Calculations on one Ir atom filling a single Co vacancy 4.1 Å beneath the Al/Co-terminated (110) facet of CoAl with BEEF-vdW on rescaled rev-vdW-DF2 geometries (remark: the same calculation in rev-vdW-DF2 missed its lab check on pure metals) yield an Ir-for-Co substitutional energy E_subst (reference states: pure solid Ir, pure ferromagnetic solid Co) of -0.61 eV.

Calculations on a Ga atom (bonded to 4 O; 3.72 Å from the defect) at an O vacancy with one H 2.7 Å away (charge -1; as H on metal; the missing O was bonded to 1 Ga and 2 Zn; the metals nearest to the vacant site are Ga at 1.4 Å, Zn at 1.8 Å, Ga at 2.9 Å, Zn at 3.4 Å and Ga at 3.7 Å) in InGaZnO4 (amorphous, low density, 5.53 g/cm³) with LAK on r2SCAN geometries (remark: such values missed their lab check; a learned potential made the glass; metals trap two of the electrons, and in HSE06 such forms are almost never as stable as charge +1) yield a ⁷¹Ga NMR quadrupolar coupling parameter C_Q of -13.8 MHz.

Calculations on the gas-phase reaction [AlMe2Br]2 → 2 AlMe2Br with ωB97M-V//PBE0-D3(BJ) yield a ΔGr at 500 K and 1 bar of 24 kJ mol⁻¹ and a ΔGr at 700 K and 1 bar of -14 kJ mol⁻¹.

With HISS, we obtain for a defect pair of an oxygen-on-carbon substitution and a scandium-on-silicon substitution (OC–ScSi) in 4H-SiC (hk pair with h on the C sublattice and k on the Si sublattice, net magnetic moment 1 μB when the charge is 0 and 0 μB when it is -1) (remark: from an extrapolated curve; such barriers missed their lab check, and real ones can be far lower) a classical activation energy for hole capture at charge -1, from the CC diagram of 2.44 eV.

With harmonic transition-state theory on rev-vdW-DF2, we obtain for the reaction CHCC* → CHC* + C* on Al-terminated NiAl(100) (remark: this method missed its lab check on barriers; a much lower path may exist) a log10 k_fwd (s⁻¹) at 200 °C of -8.3, a log10 k_fwd (s⁻¹) at 300 °C of -4.6, a log10 k_fwd (s⁻¹) at 400 °C of -1.9 and a log10 of the backward rate constant in site⁻¹ s⁻¹ at 300 °C and unit coverages of -6.3.

Calculations on a tungsten-on-cadmium substitution (WCd) in zinc-blende CdTe in F-43m, no. 216 (most favourable atomic arrangement for each defect charge) with DD-r2SCAN (remark: not checked against measurements) yield a relaxation volume for q = +1, EF at the VBM of -2.7 Å^3, a V_rel (q = +1, EF = CBM) of 10.7 Å^3, a gradient of formation energy against tensile biaxial strain, (001) plane, charge +1, p-type limit (EF at VBM) of 5 meV/%, a lowest slope of formation energy vs. tensile strain among defect orientations, uniaxial stress along [110], charge +1, Fermi level at the valence band maximum of -9 meV/% and a maximum strain derivative of the defect formation energy over orientations, uniaxial tension along [110], charge state +1, Fermi level at the VBM of 14 meV/%.

Calculations on Ge on Al's site next to Ge on Al's site in α-Al2O3 in R-3c (charge 0, atom: Ge with 6 O at 2.04 to 2.39 Å, part of the defect) with HSE06 ΔSCF on r2SCAN geometries (remark: such values missed their lab check) yield a ΔEB(Ge 2p) relative to Ge_Al (q = +1) of -2.40 eV.

Calculations on a single C atom adsorbed on Rh(100) with r2SCAN+rVV10 (remark: not checked against measurements; the program warned about an electronic state) yield a ΔE_ads from the free atom (negative = exothermic) of -8.187 eV.